DFT results

Cu6NiGeS8 (space group F-43m) | r²SCAN | per-atom electron population of the occupied Ge(4p) states 2.2 | per-atom electron population of the occupied S(3p) states 4.8 | sulfur 3p band centre (filled states only, Fermi level at zero) -3.91 eV